Calculated properties

## Co2FeSi (space group Fm-3m), Mn substituting for Fe, 1 in 8
r²SCAN+rVV10 results
remark: doubtful: it includes the strain energy of another functional's geometry
substitution energy: -0.69 eV

## ZnN2H4Se (space group P21), In substituting for Zn, 1 in 4
PBEsol results
substitution energy: 1.51 eV

## Ta₃NbO₁₀ (space group Amm2, orthorhombic), N-on-O substitution (N_O) (site 3 of 6), 1 in 20
PBEsol results
substitution energy: 5.11 eV

## orthorhombic calcium dibromide, I-on-Br substitution (I_Br), 1 in 16
PBEsol results
substitution energy: 0.64 eV

## gallium monophosphide, Te-on-P substitution (Te_P), 1 in 27
PBE results
substitution energy: 1.45 eV

## Mg₃CuO₄ (space group Pm-3m, cubic), Au-on-Mg substitution (Au_Mg), 1 in 12
PBEsol results
substitution energy: 8.18 eV

## MgZn₃Te₄ (space group Pmm2, orthorhombic), Cd-on-Zn substitution (Cd_Zn) (site 2 of 2), 1 in 12
PBEsol results
substitution energy: 0.08 eV

## lanthanum(III) oxide (space group C2/m, monoclinic), N-on-O substitution (N_O) (12-fold site), under -4.5% of biaxial strain in the (11-20) plane, 1 in 15
PBEsol+D3 results
remark: doubtful: it includes the strain energy of another functional's geometry
substitution energy: 5.07 eV

## rock salt caesium chloride, S-on-Cl substitution (S_Cl), 1 in 16
revPBE+D3(BJ) results
remark: doubtful: it includes the strain energy of another functional's geometry
substitution energy: 3.46 eV

## TaNbC2 (space group P1), Mo substituting for Nb (site 2 of 3), 1 in 6
revPBE results
remark: doubtful: it includes the strain energy of another functional's geometry
substitution energy: 1.44 eV

## Ga₂AlN₂P (space group Cm, monoclinic), Zn-on-Ga substitution (Zn_Ga) (site 2 of 4), 1 in 8
PBE results
substitution energy: 0.40 eV

## Ta2NbC3 (space group I4/mmm), B substituting for C (next to 4 Nb and 2 Ta), 1 in 15
PBEsol results
substitution energy: 0.07 eV